Computed values

Crystal & Symmetry & Case & Method & Conduction band minimum below the vacuum level [eV] \\
\hline
Sn2SiGe3 & P3m1 & (11-20) surface, 4.2 Å film, hydrogen-capped & PBE+D3 & 2.85 \\
orthorhombic TlTaS3 & Pnma & (0 1 0)-oriented surface, 3.5 Å thick film & DFT (PBEsol) & 5.24 \\